Within rev-vdW-DF2, NO* + * → N* + O* on Co(0001), with * a surface site is found to have a d_TS(N-O), breaking bond of 1.62 Å, a ν_imag of the transition state (magnitude, slab frozen) of 523 1/cm, a q_ads(TS), net Bader charge of -1.19 e and a zero-point vibrational energy correction to the forward reaction barrier of -0.06 eV.
NO* + * → N* + O* on W(110), with * a surface site was studied in rev-vdW-DF2 (remark: the saddle has no imaginary mode on a rigid slab; the saddle is mainly another motion than the bond's breaking), where its d_TS(N-O), breaking bond equals 1.46 Å, its q_ads(TS), net Bader charge equals -1.43 e and its zero-point vibrational energy correction to the forward reaction barrier equals -0.01 eV.